Computed values

Crystal  Space group  Functional  Result
Bi$_2$Ag$_3$K$_2$Fr  R$\bar{3}$m, no. 166  r2SCAN+rVV10  in-plane (ab) hole effective mass 0.77 m0; m*$_h$,∥c 0.35 m0
MoRbCl$_6$  C2/c, no. 15  r2SCAN+U+rVV10  m*$_h$,∥c 1.8 m0; b-axis hole mass m$_h$,b 3.2 m0; effective hole mass m$_h$ along the reciprocal axis a* 7.6 m0
NaMoO$_6$P  P2$_1$/c, no. 14  r²SCAN  a-axis hole effective mass 5.0 m0; b-axis hole mass m$_h$,b 17 m0; out-of-plane hole effective mass (⊥ ab) 35 m0
TiNa$_6$I$_8$  R$\bar{3}$m, no. 166  r2SCAN+U+rVV10  in-plane (ab) hole effective mass 10 m0; m*$_h$,∥c 38 m0
TiRb$_2$PoS$_2$  Cmcm, no. 63  r2SCAN+rVV10  b-axis hole mass m$_h$,b 0.38 m0; m*$_h$,∥c 0.96 m0; a-axis hole effective mass 18 m0
FeCs$_3$Se$_3$  Cmce, no. 64  r2SCAN+rVV10  b-axis hole mass m$_h$,b 3.0 m0; m*$_h$,∥c 7.8 m0; a-axis hole effective mass 33 m0
UCs$_4$Se$_4$  I$\bar{4}$2m, no. 121  r2SCAN+rVV10  in-plane (ab) hole effective mass 34 m0
AgKSe$_2$  C2/c, no. 15  r2SCAN+rVV10  b-axis hole mass m$_h$,b 0.31 m0; hole mass 17° off [101] 0.95 m0; hole mass 11° off [10$\bar{1}$] 1.4 m0
C$_{12}$H$_{19}$NO$_7$  P2$_1$, no. 4  r2SCAN+rVV10  hole mass 4° off [10$\bar{1}$] 4.0 m0; hole mass 11° off [101] 25 m0
Ga$_2$ZnO$_4$  Imma, no. 74  r²SCAN  a-axis hole effective mass 0.84 m0; b-axis hole mass m$_h$,b 12 m0
CaSeO$_3$  Pnma, no. 62  r²SCAN  a-axis hole effective mass 1.1 m0; m*$_h$,∥c 1.9 m0; b-axis hole mass m$_h$,b 6.1 m0
Fr2OsO2F4  C2/m  r²SCAN  b-axis hole mass m$_h$,b 18 m0; a-axis hole effective mass 50 m0
Sn$_2$KI$_5$  I4/mcm, no. 140  r2SCAN+rVV10  in-plane (ab) hole effective mass 1.4 m0; m*$_h$,∥c 2.5 m0
C₅H₅AgN₂O₄  No. 15  r2SCAN+rVV10  b-axis hole mass m$_h$,b 17 m0
CrLa$_3$S$_6$  Pnnm, no. 58  r²SCAN  b-axis hole mass m$_h$,b 0.39 m0; m*$_h$,∥c 0.80 m0; a-axis hole effective mass 1.9 m0
FeAgCa$_2$O$_3$Se  P4/nmm, no. 129  r²SCAN  in-plane (ab) hole effective mass 0.62 m0